First-principles data

1. hydroxylated α-cristobalite SiO2(101) (single silanols, 4.9 OH/nm²), C atom (in C4H12NO3Si; bonded to 3 H and C; one of 2 alike) of the adsorbed product of the step O-SiH2(NEt2)* + O3 → O-SiH(NEt2)(OOOH)* (earlier: SiH2(NEt2)2 binds at O-H and loses NEt2 as HNEt2), θ = 0.61 nm⁻²: HSE06 ΔSCF on r2SCAN+rVV10 geometries (remark: not checked against measurements; the product may have lower forms) ΔBE(C 1s) relative to the C bonded to 3 H and C in gaseous bis(diethylamino)silane 0.04 eV
2. bare Si0.5Ge0.5(100), with buckled dimers (p(2×2)), C atom (in CH3AlCl; bonded to 3 H and Al) of reacted AlMe2Cl (split into CH3AlCl (on Ge and Si) and CH3 (on Si)), coverage 0.82 per nm²: PBEsol ΔSCF on r2SCAN+rVV10 geometries (remark: not checked against measurements; one random arrangement of the alloy; other products may be lower) C 1s XPS chemical shift vs. gas-phase Al(CH3)2Cl (its C bonded to 3 H and Al) -1.15 eV
3. clean (10-10) surface of β-Si3N4, C atom (bonded to 2 H, C and O) of intact adsorbed EtOH, θ = 0.76 nm⁻²: HSE06 ΔSCF on r2SCAN+rVV10 geometries (remark: not checked against measurements; a bond of the surface opens; less sure, as electrons probably drifted into a level that the hole pulls down) ΔE_B(C 1s) relative to gas-phase ethanol (C bonded to 2 H, O and C) 1.72 eV
4. bare Rh(111), C atom (bonded to H, 2 C and Hf, and to Rh of the surface) of intact adsorbed HfCp(NMe2)3, coverage 1.01 per nm²: r2SCAN ΔSCF on r2SCAN+rVV10 geometries (remark: not checked against measurements; partly dissociated, with a bond stretched by over 18%) core-level C 1s binding-energy shift (relative to C bonded to H, 2 C and Hf in gaseous HfCp(NMe2)3, after adding the adsorbate-free surface's work function) -0.27 eV, initial-state part of the C 1s shift (relative to C bonded to H, 2 C and Hf in gaseous HfCp(NMe2)3, after adding the adsorbate-free surface's work function) 2.29 eV, final-state (screening) part of the C 1s shift (relative to C bonded to H, 2 C and Hf in gaseous HfCp(NMe2)3, after adding the adsorbate-free surface's work function) -2.56 eV
5. clean (100)-oriented TiN surface, C atom (in CH3In; bonded to 3 H and In) of the adsorbed product of the step InMe2* → InMe* + Me* (earlier: InMe3 dissociates at its bond to Me), θ = 0.86 nm⁻²: PBEsol ΔSCF on r2SCAN+rVV10 geometries (remark: not checked against measurements; the program warned about the relaxation's electronic state; the product may have lower forms) C 1s CLS (ref.: C bonded to 3 H and In in InMe3 gas, WF of adsorbate-free surface added) -2.62 eV
6. Ir(111), with a quarter layer of O in fcc hollows (2×2), C atom (bonded to 2 O and C) of intact adsorbed EtCOOH, coverage 0.98 per nm²: r2SCAN ΔSCF on r2SCAN+rVV10 geometries (remark: not checked against measurements; at best metastable, as a reacted form is lower) ΔBE (C 1s, adsorbate-free surface WF added) vs. C bonded to 2 O and C in EtCOOH gas -1.62 eV, initial-state part of the C 1s shift (relative to C bonded to 2 O and C in gaseous EtCOOH, after adding the adsorbate-free surface's work function) 1.87 eV, final-state (screening) part of the C 1s shift (relative to C bonded to 2 O and C in gaseous EtCOOH, after adding the adsorbate-free surface's work function) -3.49 eV
7. hydroxylated monoclinic HfO2 (-111) facet with 2.3 terminal OH and 2.3 μ-OH groups per nm², C atom (in C12H30HfN3; bonded to 2 H, N, C and Hf) of the adsorbed product of the step O-H* + Hf(NEt2)4 → O-Hf(NEt2)3* + HNEt2, θ = 0.76 nm⁻²: PBEsol ΔSCF on r2SCAN+rVV10 geometries (remark: not checked against measurements; the product may have lower forms) core-level C 1s binding-energy shift (relative to C bonded to 2 H, N and C in gaseous Hf(NEt2)4, a mean over 8 such atoms) -0.03 eV
8. SiO2 on 4H-SiC(0001) and (000-1), C atom (bonded to 1 H at 1.09 Å and 3 Si at 1.85 to 1.86 Å; bonded to the added H; 3.9 Å into the 4H-SiC from the interface at the Si face (0001) of 4H-SiC) at a Si vacancy with added 2 H (charge -1; spin moment 1 μB; 3.4 Å into the 4H-SiC from the interface at the Si face (0001) of 4H-SiC) in a stack: r2SCAN ΔSCF on HSE06 geometries (remark: atoms' shifts narrowly missed their lab check; one small model of the interface; the mean of any spin-split line) E_B(C 1s, with defect) − E_B(C 1s, same atom without defect) -0.47 eV